DFT results

Within r2SCAN+rVV10, the ligand transfer F* + Zn(C2H5)2 → C2H5* + ZnF(C2H5), which hands C2H5 to a top Zr atom (originally bonded to 5 F and 3 O) on fluorinated (1̄11) surface of monoclinic ZrO₂ with 18.0 F atoms per nm² (1.33 nm² cell) (remark: the starting site has a lower form; the surface is metastable, as it has a lower form) is found to have a new C–Zr bond length in the product of 2.22 angstrom.
An O atom (neighbours In at 2.06 Å (which has 6 O), In at 2.09 Å (5 O), In at 2.11 Å (6 O); 2.67 Å from the defect) at an O vacancy with one H 3.7 Å away (charge -1; as H on metal; the missing O was bonded to 3 In; the metals nearest to the vacant site are In at 1.9 Å, In at 2.0 Å, In at 2.4 Å, In at 2.7 Å and Zn at 4.0 Å) in amorphous In-Zn oxide (In:Zn = 5:1) was studied in HSE06 ΔSCF on r2SCAN geometries (remark: not checked against measurements; a learned potential made the glass; the structure isn't a minimum in HSE06; it may ionize in a larger cell; metals trap two of the electrons, and in HSE06 such forms are almost never as stable as charge +1; without the cell's charged background, about 0.2 eV higher per unit of positive charge), where its O 1s chemical shift in binding energy, referenced to the average of all O sites in the defect-free film equals -1.00 eV.
Within LAK with a full core hole on r2SCAN geometries, an O atom (neighbours In at 2.14 Å (which has 5 O), In at 2.24 Å (6 O), In at 2.26 Å (5 O), In at 2.30 Å (6 O)) in non-crystalline In–Ga–Zn oxide with [In]:[Ga]:[Zn] = 2:1:3 (defect-free, quenched sample 4, 1 eV broadening, energy scale calibrated to ZnO's measured peak) (remark: not checked against measurements; a learned potential made the glass) is found to have an O K-edge absorption intensity at the top of peak 1 of 3 (as a cross section) of 1.33 Mb, an O K-edge XAS intensity at the top of peak 2 of 3 (as a cross section) of 0.71 Mb and an O K-edge XAS peak height (absolute cross section, 3rd of 3 peaks) of 0.43 Mb.
the reaction Ni(CH3CH(CH2)NCHCHNCH(CH3)CH3)(iPr-dad)* → Ni(iPr-dad)* + CH3CH(CH2)NCHCHNCH(CH3)CH3* on Al-terminated NiAl(100) (iPr-dad: 1,4-diisopropyl-1,4-diazabutadiene) was studied in optB88-vdW//rev-vdW-DF2 (remark: the same calculation in rev-vdW-DF2 missed its lab check; the saddle has no imaginary mode on a rigid slab; DFT didn't follow the whole path), where its energy barrier for the surface reaction from the adsorbed initial state equals 0.79 eV.